First-principles data

BSbSc3 (Pm-3m)
functional: r²SCAN
ΔE_f: -0.75 eV atom⁻¹

In2KMg2NaPb2Se8 (C2/m)
functional: r²SCAN
ΔE_f: -0.99 eV atom⁻¹

AgAlSb2Sr (P3m1)
functional: HSE06
ΔE_f: -0.51 eV atom⁻¹

francium hydride (FrH) (P63/mmc)
functional: r²SCAN
ΔE_f: -0.15 eV atom⁻¹

AsPb2Si (P-3m1)
functional: optB86b-vdW
ΔE_f: 0.03 eV atom⁻¹

BIrO3 (P63/m)
functional: HSE06
ΔE_f: -1.38 eV atom⁻¹

MgWO4 (C2/m)
functional: r2SCANh
ΔE_f: -2.59 eV atom⁻¹
observed: MgWO4 (P2/c): formation enthalpy = -1518 kJ/mol

LiS2Sc (P63mc)
functional: r2SCAN+rVV10
ΔE_f: -2.00 eV atom⁻¹

yttrium monoaluminate (YAlO3) (P63cm)
functional: r²SCAN
ΔE_f: -3.54 eV atom⁻¹
observed: YAlO3 (perovskite, Pnma): formation enthalpy = -1813.4 kJ/mol (298 K)

Cl17I2LiRb4Sn8Te (P1)
functional: HSEsol
ΔE_f: -1.25 eV atom⁻¹

diarsenic tritelluride (As2Te3) (P21/c)
functional: r2SCAN+rVV10
ΔE_f: 0.02 eV atom⁻¹
observed: As2Te3 (monoclinic, C2/m): formation enthalpy = -37.7 kJ/mol (298.15 K)

O8SnTi3 (C2/m)
functional: B3LYP
ΔE_f: -2.88 eV atom⁻¹

HfZr (P-6m2)
functional: r²SCAN
ΔE_f: 0.01 eV atom⁻¹

Ca4I4O8Si2SnSr (P1)
functional: r²SCAN
ΔE_f: -2.68 eV atom⁻¹

NiY2Zn (Fm-3m)
functional: r²SCAN
ΔE_f: -0.33 eV atom⁻¹

strontium metaborate (SrB2O4) (Pbca)
functional: r²SCAN
ΔE_f: -2.92 eV atom⁻¹